Within GGA-PBEsol, wurtzite lithium bromide (1.5 GPa) is found to have a volume change of -6.096 %.